First-principles data

## otherwise clean Si(001)-(2×1) with one subsurface Ge atom directly below the reaction site, reaction H* + H* → H2(g) (recombinative desorption) at the two atoms of one dimer (Si-H and Si-H), 2.36 nm² slab cell
transition-state theory on rev-vdW-DF2//r2SCAN+rVV10 results
remark: r2SCAN+rVV10 missed its lab check on barriers
log10[k(400 °C)/s⁻¹]: -3.3
log10[k(600 °C)/s⁻¹]: 0.5
log10[k(800 °C)/s⁻¹]: 3.0
log10[k(1000 °C)/s⁻¹]: 4.7

## α-cristobalite SiO2(101) with 4.9 single Si-OH groups per nm², reaction O-Sn(NMe2)3* + H2O + H2O → O-Sn(NMe2)2(OH)* + HNMe2 + H2O (co-reactant's ligand exchange; following O-H* + Sn(NMe2)4 → O-Sn(NMe2)3* + HNMe2; the grafted Sn is bonded to one O of the surface), 1.63 nm² slab cell
transition-state theory on HSE06-D3(BJ)//r2SCAN+rVV10 results
remark: r2SCAN+rVV10 missed its lab check on barriers; the products lie above the transition state
log10 of the surface reaction rate constant in s⁻¹, starting from the adsorbed state, at 100 °C: 8.9
log10 of the surface reaction rate constant in s⁻¹, starting from the adsorbed state, at 200 °C: 9.4
log10 of the surface reaction rate constant in s⁻¹, starting from the adsorbed state, at 300 °C: 9.8
log10 of the surface reaction rate constant in s⁻¹, starting from the adsorbed state, at 400 °C: 10.1

## β-Si3N4(0001) functionalized with 6.0 NH2 and 6.0 NH per square nanometer, reaction N-H* + AlMe2(OiPr) → N-AlMe2* + iPrOH (first ligand exchange), periodic cell with a 1.50 nm² cross section
transition-state theory on RPBE//r2SCAN+rVV10 results
remark: r2SCAN+rVV10 missed its lab check on barriers; the products lie above the transition state
base-10 logarithm of the forward reaction rate constant (s⁻¹) from the adsorbed complex at 100 °C: 1.3
base-10 logarithm of the forward reaction rate constant (s⁻¹) from the adsorbed complex at 200 °C: 3.7
base-10 logarithm of the forward reaction rate constant (s⁻¹) from the adsorbed complex at 300 °C: 5.3
base-10 logarithm of the forward reaction rate constant (s⁻¹) from the adsorbed complex at 400 °C: 6.4

## Cu(111) with 4.6 F/nm² on the terrace, etch step *CuF + *F → CuF2(g) (the Cu is an adatom, and takes F from the terrace), lateral cell area of 0.88 nm²
transition-state theory on rev-vdW-DF2//r2SCAN+rVV10 results
remark: not checked against measurements; the products lie above the transition state
log10 of the barrier-crossing rate constant in s⁻¹ from the initial state, 25 °C: 10.2
log10 of the barrier-crossing rate constant in s⁻¹ from the initial state, 250 °C: 11.5
log10 of the barrier-crossing rate constant in s⁻¹ from the initial state, 600 °C: 12.1